crystal, space group, system, theory, calculated minimum vertical band gap [eV]
ordered MgS0.5Se0.5, "P3m1, #156", uniaxial [0001] strain of +1%, DFT-LDA, 2.558